Simulation summary

| Compound | System | Functional | Remark | Result |
|---|---|---|---|---|
| adsorbate-free Cu(111) surface | ordered monolayer of the carboxylic acid C7H6O2 (R-COOH → RCOO* + ½ H2, R = phenyl), 2-molecule cell, 5.21 molecules/nm² | optB88-vdW on rev-vdW-DF2 geometries | not checked against measurements; noisy by about 0.05 eV | work function of the surface without the monolayer 5.08 eV |
| gas-phase dissociative ionization e⁻ + Nb(vinyl)Cl4 → Nb(vinyl)Cl3 + Cl⁺ + 2 e⁻ | - | B2GP-PLYP-D3(BJ)//ωB97X-D3(BJ) | not checked against measurements | 0 K thermochemical threshold energy 16.11 eV |
| gas-phase dissociative electron attachment e⁻ + SiH3(iBu) → SiH3⁻ + iBu | - | ωB97M-V//ωB97X-D3(BJ) | not checked against measurements | 0 K thermochemical threshold energy 2.22 eV |
| gas-phase reaction Al(CH3CH(CH2)CH3)3 → Al(CH3CH(CH2)CH3) + CH3CH(CH3)CH2CH2CH(CH3)CH3 | - | rev-vdW-DF2//PBE0-D3(BJ) | not checked against measurements | reaction enthalpy ΔrH at T = 298 K 125.1 kJ/mol |